First-principles data

Tl2SrI4 (No. 139) by HSE06 -> computed least direct gap 3.32 eV
RbMoB3O8 (No. 1) by r2SCAN -> volume 15.3 Å³ per atom
α-PdCl2 by r2SCAN+rVV10 -> density 4.37 g/cm³, energy above competing phases 36 meV/atom, cohesive energy 3.03 eV/atom [expt.: density 4 g/cm³ (orthorhombic, 291 K); PdCl2 (phase not stated): cohesive energy 2.83 eV per atom (heats of formation)]
CaGe2 (No. 141) by r2SCAN -> volume 22.9 Å³ per atom
BeZrTe (I4/mmm) by r2SCAN+rVV10 -> volume 20.0 Å³ per atom
SrZn2As2 (No. 164), temperature: 300, grain: 50 by r2SCAN+rVV10 -> lattice thermal conductivity in its best direction at 300 K by the Boltzmann equation in r2SCAN 6.64 W/(m K), lattice thermal conductivity in its worst direction at 300 K by the Boltzmann equation in r2SCAN 3.71 W/(m K), ratio of the best direction's lattice thermal conductivity to the worst's at 300 K by the Boltzmann equation in r2SCAN 1.79, mean lattice thermal conductivity with one isotope of each element at 300 K by the Boltzmann equation in r2SCAN 5.72 W/(m K), mean width of the phonons, as a share of their frequency, at 300 K by the Boltzmann equation in r2SCAN 1.9 %, share of the lattice thermal conductivity that is tunnelling between modes at 300 K by the Boltzmann equation in r2SCAN 2 %
BiSb (No. 38) by vdW-DF-cx -> volume 31.1 Å³ per atom
KLuInF7 (No. 38) by r2SCAN -> static dielectric constant 9.4
ordered Mg1.5Hg1.5Ag6Ga (No. 155) by PBEsol -> net magnetic moment 0.00 μB per atom
Ru2VGa (No. 63) by PBE, from the Fermi surface -> mean plasma frequency 1.57 eV
Nb2O5 (I41/amd), gap: G0W0, wavelength: 589, thickness: 500 by r2SCAN with independent particles and G0W0's gap -> spread of the onset of absorption between polarisations 0.50 eV, absorption coefficient at 589 nm 0.00 per μm, limiting solar efficiency of a film 500 nm thick 0.0 %, electronic permittivity by independent particles 5.07, Abbe number 17.3
Lu5Pb3 (No. 193) by r2SCAN+rVV10, from the Fermi surface -> mean plasma frequency 1.74 eV
Ir2Pt3Al2P (P-42m) by r2SCAN -> density 15.00 g/cm³, energy above competing phases 227 meV/atom, cohesive energy 5.81 eV/atom, states at Fermi level 0.45 per eV per atom
ThIrAu (No. 139) by r2SCAN -> density 16.11 g/cm³, cohesive energy 6.39 eV/atom, states at Fermi level 0.298 per eV per atom
KInCl2 (No. 63) by r2SCAN+rVV10 -> volume 29.3 Å³ per atom
CaGeI4 (No. 11) by r2SCAN+rVV10 -> hole mass in the heaviest direction 8.50 mₑ, holes' distance to the next band at their edge 0.24 eV, electrons' least distance to the next band, among the states near their edge 0.14 eV, holes' least distance to the next band, among the states near their edge 0.00 eV, electron mass in the lightest direction within the layers 0.24 mₑ, ratio of the heaviest to the lightest electron mass within the layers 187.8
InTiTaO6 (Pna21) by r2SCAN -> formation energy -2.85 eV per atom
CsK2TbCl6 (No. 146) by PBEsol, for one domain at 0 K -> size of the longitudinal piezoelectric coefficient d along c 19.8 pC/N
GaPH2Cl2 (No. 44) by r2SCAN+D4 -> net magnetic moment 0.00 μB per atom
Na3NO4 (No. 8) by HSE06 -> computed band gap 5.43 eV
BaAl2 (No. 191) by r2SCAN -> density 3.34 g/cm³, energy above competing phases 33 meV/atom, cohesive energy 3.34 eV/atom, states at Fermi level 0.60 per eV per atom
YAgS2 (No. 166) by HSE06 -> computed band gap 2.99 eV
BaHgIn2P2 (R-3m), temperature: 300 by Boltzmann equation in PET-MAD, on a structure that the potential relaxed and DFT didn't -> share of the lattice thermal conductivity that is tunnelling between modes at 300 K by the Boltzmann equation in a learned potential 2 %, share of the heat-carrying phonons' scattering that is by four-phonon collisions at 300 K by the Boltzmann equation in a learned potential 9 %, free path beyond which half of the heat is carried at 300 K by the Boltzmann equation in a learned potential 47.8 nm
Li2Sr2MoN4 (No. 2) by PBEsol -> volume 17.6 Å³ per atom
ordered PbBr0.5Cl1.5 (No. 224) by r2SCAN+rVV10 -> lowest optical vibration 9 cm⁻¹, top vibration frequency 194 cm⁻¹
BeCO3·H2O (P1) by DD-r2SCANH -> excess of the least direct gap over the band gap by DD-r2SCANH 0.34 eV
Sc4Ni3 (No. 139) by r2SCAN -> net magnetic moment 0.00 μB per atom
Zr8P7 (No. 225), compare: mixture by PBEsol -> volume in PBEsol 18.75 Å³ per atom, formation energy in PBEsol -1.347 eV per atom
LaCBr (No. 12) by r2SCAN -> formation energy -1.32 eV per atom
In2Nb4O11 (R-3c) by r2SCAN -> density 6.00 g/cm³, energy above competing phases 54 meV/atom, cohesive energy 6.15 eV/atom
Ba4Pt3Si (No. 38) by r2SCAN -> volume 31.2 Å³ per atom
AcTc2Ru2Ge2 (Cmmm) by PBEsol -> logarithmic mean energy of the phonons that couple 19.4 meV, product of λ and the phonons' mean square energy 93 meV²